When a sheet of Sn3S4Se2 (space group C2/m) (1 layer) is calculated with LDA, the ionization energy is 6.36 eV.
We ran PBEsol on substitutional Er on the Sn site in chalcopyrite ZnSnP2 (1 in 8) (remark: doubtful) and found that its cell spin magnetic moment is 2.679 μ_B and its maximum atom-resolved spin moment is 2.659 μ_B.
When S on the Sb site (S_Sb) in tetragonal Al2PSb (space group I-42d) (on 1 of 10 sublattice sites) is calculated with r²SCAN (remark: doubtful), the ΔE_sub is -0.33 eV.
We ran r²SCAN+SOC on 8H-SiC and found that its theoretical widest gap in the density of states around EF is 2.137 eV and its theoretical E_gap (HOMO-LUMO) is 2.137 eV. In the lab, it shows a band gap of 2.86 eV (8H, indirect, exciton gap).